| formula | case | theory | remark | log10 of the rate constant of the reaction from the adsorbed state in s⁻¹ (250 °C) |
|---|---|---|---|---|
| methylated amorphous SiO2 (a model of SiOCH), with 2.8 Si-CH3 and 1.4 OH per nm² | reaction O-H* + CCTBA → O-Co2(CO)6(C6H10·H)* (CCTBA = dicobalt hexacarbonyl tert-butylacetylene), 1.45 nm² cell, gas at 10 Pa | transition-state theory on ωB97M-V//r2SCAN+rVV10 | r2SCAN+rVV10 missed its lab check on sticking probabilities; a lower path may exist; its electronic state is in doubt; one patch of a glass that a learned potential made; the slab may have a lower form; with estimated vibrations | -12.7 |
| Ru(C$_6$H$_6$)(chd)-exposed amorphous HfO$_2$ (6.7 OH·nm⁻²) carrying O-Ru(C$_6$H$_6$)(chd·H)* from reaction with O-H* | reaction Ru(C6H6)(chd·H)* + H2 → RuH(C6H6)(chd·H)* + H* (with that H on an atom that held the fragment), 1.19 nm² periodic slab, gas held at 10 Pa | transition-state theory on optB88-vdW//r2SCAN+rVV10 | not checked against measurements; a barrierless path may exist; a lower path may exist; one patch of a glass that a learned potential made; with estimated vibrations | -6.6 |
| bare cubic TaN(100), distorted | reaction Hf(NMe2)4 → C8H23HfN4* + H* (by C-H scission, with the H going to the surface's N; Hf(NMe2)4 = tetrakis(dimethylamido)hafnium), 1.54 nm² cell, gas at 10 Pa | transition-state theory on rev-vdW-DF2//r2SCAN+rVV10 | this method missed its lab check on sticking probabilities; a structure isn't fully relaxed; includes a rearrangement of the surface; its electronic state is in doubt; the ideal slab's distortion is peculiar to this cell; with estimated vibrations | 0.6 |
| clean TiN(100) surface | reaction [C2HN3]H* + RuO4 → [C2HN3]ORuO2(OH)* at a full inhibitor layer of 1,2,4-triazole (bound by triazole → C2H2N3* + ½ H2; 5.6 per nm²), 1.78 nm² periodic slab, gas held at 10 Pa | transition-state theory on rev-vdW-DF2//r2SCAN+rVV10 | not checked against measurements; with estimated vibrations | -3.6 |